Simulation summary

With PET-OMat-S (machine-learned potential), we obtain for an atomically thin sheet of FeMgClBr3 (+2% in-plane uniaxial strain perpendicular to the shortest lattice vector) a strain energy of 1.563 meV per atom and a σ_2D (uniaxial, tensile positive) of 0.600 N/m.
With MACE-MPA-0 (machine-learned potential), we obtain for Nb3Ta3C2N4 in P-3m1 (remark: without LO-TO splitting) a maximum zone-center phonon frequency (no LO-TO splitting) of 557 cm⁻¹.
Calculations on zinc-blende hafnium nitride with DFT-PBEsol yield a calculated density of 11.13 g/cc, an avg. NN distance r_NN of 2.105 Å, a cell length a of 4.860 Å and a shortest distance between hafnium and a neighbouring atom of 2.105 Å. Measurements on HfN (fcc, Fm-3m) find a density of 13.84 g/cm³ (theoretical density).
Calculations on CsSb2Se4 in P-1 ((001) in-plane biaxial strain of +3%) with DFT-PBEsol yield a cell length a of 6.652 Å, a unit-cell edge length b of 7.303 Å, a c of 9.433 Å, a calculated density of 5.312 g/cc, an avg. NN distance r_NN of 2.720 Å and a minimum distance from Cs to its nearest neighbors of 3.591 Å.
Calculations on B2NP in Amm2 (at 2 GPa) with HSE06@PBE (remark: doubtful: the k-points may have missed a band edge, or a crossing of bands) yield a calculated energy gap of 1.69 eV.
With DFT-PBE, we obtain for Ni4FeYSe8 in F-43m (at 1.5 GPa) a magnetic moment per atom of 0.05 μ_B/atom.
With DFT (r2SCAN), we obtain for 4H-silver ([0001], [11-20] shear strain component = +4.5%) (remark: doubtful: the differences between the cells may be largely numerical noise or rounding) an average DOS within approximately ±0.2 eV of the Fermi level of 0.262 states/eV per atom.
Calculations on fcc iridium in Fm-3m with DFT (LDA) yield an average DOS within approximately ±0.2 eV of the Fermi level of 0.881 states/eV per atom and an average Fermi velocity of 8.148 10⁵ m/s.